Calculated properties

crystal & symmetry & case & theory & remark & energy of formation [eV] \\
\hline
tetragonal SrGa₂Al₆ & P4/mmm, no. 123 & neutral Al-on-Ga antisite, 36-site supercell, all Δμ = 0 relative to the elemental phases & PET-OMat-S (machine-learned potential) & - & 0.4 \\
tetragonal Ag₂HgSnTe₄ & I4̄2m, no. 121 & neutral Te-on-Ag antisite, 32-site supercell, all Δμ = 0 relative to the elemental phases & r²SCAN & doubtful & 1.3 \\
hexagonal MnAuCu₆ & P6̄m2, no. 187 & neutral Cu monovacancy (site 1 of 2), 24-site supercell, all Δμ = 0 relative to the elemental phases & BEEF-vdW & not the ground state; doubtful: it includes the strain energy of another functional's geometry & 0.6 \\
trigonal ordered WS₀.₅Se₀.₅Te & P3m1, no. 156 & neutral S monovacancy, 24-site supercell, all Δμ = 0 relative to the elemental phases & r²SCAN & doubtful: it includes the strain energy of another functional's geometry & 4.0 \\
tetragonal Mg₉In₂Al & P4/mmm, no. 123 & neutral Mg monovacancy (site 1 of 4), 48-site supercell, all Δμ = 0 relative to the elemental phases & r²SCAN+SOC & doubtful: it includes the strain energy of another functional's geometry & 0.8 \\
monoclinic SrAlVO₅ & C2/c, no. 15 & neutral Sr monovacancy, 32-site supercell, all Δμ = 0 relative to the elemental phases & r²SCAN & - & 9.5 \\
monoclinic AgCuSnTe₃ & P2₁/m, no. 11 & neutral Te-on-Ag antisite, 24-site supercell, all Δμ = 0 relative to the elemental phases & LDA & doubtful: it includes the strain energy of another functional's geometry & 0.2 \\
trigonal ZrSSe & P3m1, no. 156 & neutral S-on-Se antisite (site 1 of 4), 36-site supercell, all Δμ = 0 relative to the elemental phases & HSE06+D3(BJ) & doubtful: it includes the strain energy of another functional's geometry & -0.4 \\
trigonal Rh₂Cu & P3̄m1, no. 164 & neutral Rh monovacancy, 27-atom simulation cell, Rh-rich chemical potentials & PBEsol & - & 2.0 \\
trigonal Zr₆AlTe₂ & P31m, no. 157 & neutral Zr-on-Te antisite, 27-site supercell, all Δμ = 0 relative to the elemental phases & PBEsol & - & 3.3 \\
monoclinic ordered In₀.₅Ga₀.₅P₀.₂₅Sb₀.₇₅ & Cm, no. 8 & neutral In monovacancy (site 3 of 4), 48-site supercell, all Δμ = 0 relative to the elemental phases & HSE06 & doubtful: it includes the strain energy of another functional's geometry & 2.1 \\
Pt2NiGa & P4/mmm & neutral Pt vacancy, 32-atom cell, from the pure elements & PBEsol & - & 1.7 \\
La2Cu3Al & P63/mmc & neutral Cu vacancy, 36-atom cell, from the pure elements & BEEF-vdW & doubtful: it includes the strain energy of another functional's geometry & 1.1 \\
rhombohedral Li₄CuCl₅ & R3m, no. 160 & neutral Cl monovacancy (site 4 of 5), 40-site supercell, all Δμ = 0 relative to the elemental phases & BEEF-vdW & - & 5.0 \\
cubic CaCu₃Sn₄O₁₂ & Im3̄, no. 204 & neutral Sn monovacancy, 40-site supercell, all Δμ = 0 relative to the elemental phases & PBEsol & - & 6.2 \\
SnGe11 & R3 & neutral Ge vacancy (site 4 of 7), 48-atom cell, Sn-rich & PBEsol & - & 1.9 \\
hexagonal Zr₄ZnC₂Bi & P6̄m2, no. 187 & neutral Zr-on-Bi antisite, 32-site supercell, all Δμ = 0 relative to the elemental phases & PBEsol & - & 1.2 \\
tetragonal Zr₂TaRh & P4/mmm, no. 123 & neutral Rh-on-Zr antisite, 32-site supercell, all Δμ = 0 relative to the elemental phases & PBEsol & - & 0.0 \\
trigonal Mn₆CN₂ & P3̄1m, no. 162 & neutral N self-interstitial, 27-site supercell, all Δμ = 0 relative to the elemental phases & MACE-MPA-0 (machine-learned potential) & - & 0.3 \\
monoclinic NiNb₂S₆ & C2/m, no. 12 & neutral Nb monovacancy, 27-site supercell, all Δμ = 0 relative to the elemental phases & HSE06 & doubtful: it includes the strain energy of another functional's geometry & 7.1 \\
hexagonal ordered In₀.₅Ga₀.₅Se & P6̄m2, no. 187 & neutral In-on-Se antisite (site 1 of 4), 48-site supercell, all Δμ = 0 relative to the elemental phases & r²SCAN+D3(BJ) & - & 3.0 \\
tetragonal ordered BaMg₀.₅Zn₁.₅Ga₂ & P4̄m2, no. 115 & neutral Ba self-interstitial, 30-site supercell, all Δμ = 0 relative to the elemental phases & LDA & doubtful: it includes the strain energy of another functional's geometry & 1.9 \\
PtTeSe4 & - & neutral Se vacancy (next to 2 Pt and 1 Te) in a sheet, 36-atom cell, from the pure elements & SevenNet-0 (machine-learned potential) & - & -0.1 \\
orthorhombic ordered Cd₀.₁₂₅Hg₀.₃₇₅Zn₀.₅Te & Pmm2, no. 25 & neutral Te monovacancy (next to 1 Cd, 2 Hg and 1 Zn), 32-site supercell, all Δμ = 0 relative to the elemental phases & PET-OMAD-S (machine-learned potential) & - & 1.8 \\